DFT results

the gas-phase dissociative ionization e⁻ + Al(OMe) → Al + OCH3⁺ (rearranged) + 2 e⁻ by ωB97M-V//ωB97X-D3(BJ) (remark: not checked against measurements) → thermochemical threshold energy at 0 K 12.24 eV
reaction AsH2(NH2)(g) + e⁻ → AsH2(g) + NH2⁺(g) + 2e⁻ by CCSD(T)//ωB97X-D3(BJ) (remark: not checked against measurements) → thermochemical threshold energy at 0 K 13.81 eV